First-principles data

According to RPBE on r2SCAN geometries, the recoil ejection of Cl from the surface of clean amorphous HfO2 after replacing O with 2 Cl at 0.8 nm⁻² (Cl bonded to 2 Hf atoms of the slab and 0.44 Å lower than the highest atom, initial velocity along the outward normal, 1.19 nm² supercell, T = 0 K) (remark: not checked against measurements; a learned potential made the glass) has an energy required to fully detach neutral Cl without re-optimisation of any atomic positions of 5.24 eV. At the RPBE on r2SCAN geometries level, the recoil ejection of SiHCl from the surface of Si(100)-(2×1), with one H on each dimer atom, then modified (added HCl: 2.5 per nm²) (kick along the outward normal to the group SiHCl as a whole, which has 2 Si-Si bonds to the surface and whose Si lies 3.12 Å below the highest atom, 1.18 nm² cell at 0 K) (remark: the same calculation in r2SCAN missed its lab check on differences between elements' cohesive energies) shows an energy to remove a neutral SiHCl fragment to infinity without any relaxation of 3.80 eV. At the HSE06 on r2SCAN geometries level, the recoil ejection of SiO from the surface of β-Si3N4(10-10), initially bare, with 2 N replaced by 3 O at 3.0 per nm² (outward-normal kick to the whole SiO group incl. shared ligands, 2 Si-N, 1 Si-O and 1 O-Si bonds to the surface, Si 0.88 Å below the highest atom, 1.32 nm² cell, 0 K) (remark: not checked against measurements) shows an energy to remove a neutral SiO fragment to infinity without any relaxation of 14.28 eV. According to PBEsol on r2SCAN geometries, the recoil ejection of F from the surface of aluminum (100) (clean starting surface, added fluorine coverage 6.3 nm⁻²) (F recoil perpendicular to and away from the surface, outermost site, 1 F–Al surface bond, cell area 1.27 nm², 0 K) (remark: the same calculation in r2SCAN missed its lab check on differences between elements' cohesive energies) has an energy required to fully detach neutral F without re-optimisation of any atomic positions of 7.36 eV.